Simulation summary

1. ZrAu5Zn4 (P4/mmm): DFT (r2SCAN) Au–Zn nearest-neighbor distance 2.73 angstrom, Zr–Au nearest-neighbor distance 2.96 angstrom
2. tetragonal In3CrF6 (#128): r2SCAN+U E(VB) − E(VB−1) in the spin channel of the valence-band maximum 0.57 eV
3. monoclinic K2CaMgBr6 (#14): r2SCAN+rVV10 E(VB) − E(VB−1) 0.00 eV
4. tetragonal BaPt2Ga2 (#129): DFT (r2SCAN) 5d-projected local density of states at the Fermi level per eV per barium atom 0.43, 5d-projected local density of states at the Fermi level per eV per platinum atom 0.31, 4s-projected local density of states at the Fermi level per eV per gallium atom 0.081, 4p-projected local density of states at the Fermi level per eV per gallium atom 0.48
5. trigonal Ca2AgAu6 (#164): DFT (r2SCAN) ε″ (interband, 0.5 eV) 90, ε″ (interband, 0.75 eV) 55, ε″ (interband, 1 eV) 30, ε″ (interband, 1.25 eV) 21, ε″ (interband, 1.5 eV) 23, ε″ (interband, 2 eV) 10
6. tetragonal KSn2Br5 (#140): r2SCAN+rVV10 shear modulus of elasticity 10.3 GPa, Young's modulus of elasticity 25.5 GPa, negative ratio of transverse to axial strain 0.25, theoretical density 4.56 g/cm³, inverse volume compressibility 16.5 GPa, elastic anisotropy index Aᵁ 0.26
7. monoclinic AgFe(SO4)2 (#12): r2SCAN+U shear modulus of elasticity 24.9 GPa, Young's modulus of elasticity 63.7 GPa, negative ratio of transverse to axial strain 0.28, theoretical density 3.86 g/cm³, inverse volume compressibility 33.3 GPa, elastic anisotropy index Aᵁ 3.0
8. orthorhombic Zr3Mn4Si4 (#71): DFT (r2SCAN) B_0 124 GPa
9. tetragonal RhGaAl4 (#141): DFT (r2SCAN) position of the reflectivity dip 580 nm, reflectance at the local minimum of the reflection spectrum 43 %
10. monoclinic Li3Y2NpTe6 (#12): r2SCAN+rVV10 net spin moment 0.33 Bohr magnetons per atom
11. tetragonal SrAl2Te4 (#87): r2SCAN+rVV10 hole effective mass m_h* in the (001) plane 1.2 m₀, effective mass of holes in the c direction 0.24 m₀
12. rhombohedral PtSnSi (#166): DFT (r2SCAN) position of the reflectivity dip 490 nm, reflectance at the local minimum of the reflection spectrum 54 %
13. orthorhombic Ca5LaGa6 (#65): DFT (r2SCAN) 3d-projected local density of states at the Fermi level per eV per calcium atom 0.31, 5d-projected local density of states at the Fermi level per eV per lanthanum atom 0.74, 4f-projected local density of states at the Fermi level per eV per lanthanum atom 0.11, 4s-projected local density of states at the Fermi level per eV per gallium atom 0.041, 4p-projected local density of states at the Fermi level per eV per gallium atom 0.48
14. monoclinic Ru2OBr8 (#12): r2SCAN+rVV10 n-type DOS effective mass 10 m₀, N_C (300 K) 8.1e+20 cm^-3, energy offset of the second conduction band from the first 0.02 eV, hole mass 1.1 m₀, m*_DOS,h 2.2 m₀, valence-band effective DOS at 300 K 7.9e+19 cm^-3
15. triclinic C18H16F4N2 (#2): r2SCAN+rVV10 effective hole mass along a direction tilted 15° from the normal to the a–b plane 2.6 m₀, m* of holes at 19° from the a-axis 9.4 m₀, effective hole mass 20° away from the [110] direction 24 m₀
16. tetragonal Mg2Rh4InGe (#123): DFT (r2SCAN) unscreened free-electron (Drude) plasma energy 4.39 eV, lowest bare plasma energy over all polarisations 4.12 eV, lowest plasmon frequency 17.80 eV, absorptance averaged over the solar spectrum in the opaque limit 46 %, light transmittance τ_v of a 10 nm layer 25 %, spectral width of the hyperbolic regime 0.00 eV
17. monoclinic CeZrTaN3 (#11): hybrid DFT (HSE06) calculated band gap E_g 0.00 eV
18. ScIrPtIn (I-4m2): DFT (r2SCAN) magnitude of the In quadrupole coupling constant 9.78 MHz, frequency of the uppermost In NQR line 1.63 MHz
19. tetragonal Cu3SiO4 (#121): hybrid DFT (HSE06) effective mass of electrons 2.40 m₀
20. triclinic C4H12Co2N2O8P2 (#2): r2SCAN+U+rVV10 theoretical density 2.51 g/cm³
21. orthorhombic CsTl2F7 (#65): DFT (r2SCAN) calculated band gap E_g 2.69 eV
22. C12H22CdN4O14 (P-1): r2SCAN+rVV10 shifted to the HSE06 gap E_onset (direct absorption, α = 1/μm) 4.37 eV, calculated onset–gap separation (E_onset − E_gap) 0.01 eV, E_onset (direct absorption, α = 10/μm) 4.42 eV, direct-transition absorption coefficient α(589 nm) 0.00 per μm, ideal solar cell efficiency η (thickness L = 0.5 μm, direct absorption) 0.0 %
23. AlSiP3 (Pnma): DFT (r2SCAN) slope of E_g versus pressure -17.6 meV/GPa, calculated volumetric deformation potential of the energy gap 1.60 eV, calculated a_V (lowest direct gap) 1.92 eV, inverse volume compressibility 90.9 GPa
24. tetragonal Co4InGe6 (#121): DFT (r2SCAN) position of the reflectivity dip 730 nm, reflectance at the local minimum of the reflection spectrum 44 %